## bare Cu(111), reaction Ru(dmpd)2 → C14H21Ru* + H* (by C-H scission; Ru(dmpd)2 = bis(2,4-dimethylpentadienyl)ruthenium) at a full inhibitor layer of aniline (bound by aniline → C6H6N* + ½ H2; 5.4 per nm²), less one molecule per cell,, 1.48 nm² cell
r2SCAN+rVV10 results
QTAIM charge of the reacting Cu atom at the transition state: 0.04 e
QTAIM charge of the reacting C atom at the transition state: -0.09 e
QTAIM charge of the reacting H atom at the transition state: -0.15 e